compound	space group	functional	electronic density of states near the Fermi level (within about 0.2 eV) [states/eV per atom]
ordered RuGe0.25Si0.75	No. 123	DFT-r2SCAN	0.162